First-principles data

Bi2Te3-type indium(III) telluride (R-3m, #166), geometry optimized at the r²SCAN level
functional: LAK
remark: without dispersion, so weakly bound layers or chains may lie too far apart
product ρλ of resistivity and mean free path (constant mean free path, along a): 115 ×10⁻¹⁶ Ω m²
product ρλ of resistivity and mean free path (constant mean free path, along c): 47.6 ×10⁻¹⁶ Ω m²
product ρλ of resistivity and mean free path (constant mean free path, from the conductivity's mean over directions): 78.3 ×10⁻¹⁶ Ω m²

amorphous Al2O3 with 7.2 OH per nm², reaction [C2H5O]* + Mo(PhEt)2 → [C2H5O]Mo(PhEt)* + PhEt (Mo(PhEt)2 = bis(ethylbenzene)molybdenum) at a full inhibitor layer of ethanol (bound by EtOH + OH* → C2H5O* + H2O; 5.4 per nm²), 1.11 nm² cell
functional: HSE06-D3(BJ)//r2SCAN+rVV10
remark: not checked against measurements; an unconfirmed saddle; crowded by its periodic images; one patch of a glass that a learned potential made; the slab has a lower form
activation barrier (from the adsorbed state): 3.05 eV

Y on S's site in free-standing monolayer 2H-MoS2
functional: rev-vdW-DF2
most stable charge with Fermi level in mid gap: 0.00 e

hydrogenated amorphous silicon carbide (SiC:H) with 42% H (modelled as Si40C44H60), one HCl molecule
functional: r2SCAN+rVV10
remark: not checked against measurements; the glass is a bond-switching model; for the intact gas, which may also react with the glass
solution energy at the lowest site (from the free gas, negative if bound, median over 5 cells): -0.20 eV
solution energy at the lowest site with zero-point energy (from the free gas, negative if bound, median over 5 cells): -0.16 eV

gas-phase dissociation SiF3(OEt) → SiF2(OEt) + F
functional: r2SCAN-D4//ωB97X-D3(BJ)
remark: not checked against measurements
bond dissociation energy at 0 K: 6.86 eV

gas-phase dissociative electron attachment e⁻ + Si(O)Me2 → SiMe2⁻ + O
functional: r2SCAN-D4//ωB97X-D3(BJ)
remark: not checked against measurements
thermochemical threshold energy at 0 K: 6.09 eV

Pd5CdAs (P4/mmm), r2SCAN structure
functional: r2SCAN+SOC
ballistic conductance per area (across the (001) plane): 0.538 ×10¹⁵ S/m²
ballistic conductance per area (across the (100) plane): 0.428 ×10¹⁵ S/m²
ballistic conductance per area (across the (110) plane): 0.472 ×10¹⁵ S/m²
ballistic conductance per area (across the (101) plane): 0.485 ×10¹⁵ S/m²
ballistic conductance per area (across the (111) plane): 0.488 ×10¹⁵ S/m²

clean c-TaN(100) substrate, distorted, after Cr(CO)6 adsorption, coverage 0.65 per nm², reacted: 4 of its O on 1 Ta, 3 of its C on 1 Ta, its Cr on 1 Ta, rearranged, and in the adsorbate 1 C-C bond formed, and in the surface 1 Ta-N bond formed
functional: rev-vdW-DF2
remark: the same calculation in r2SCAN+rVV10 missed its lab check; the thin slab distorts; the surface is metastable, as it has a lower form; other products may be lower
reactive adsorption energy from the gas (negative if exothermic): -3.13 eV